formula	method	remark	segregation energy referenced to the solute's lowest-energy site in bulk Ru (negative values favor segregation) [eV]
hafnium diffusion along the (10-11)[1-210] symmetric tilt grain boundary in hexagonal close-packed ruthenium	RPBE	the same calculation in r2SCAN missed its lab check	-0.50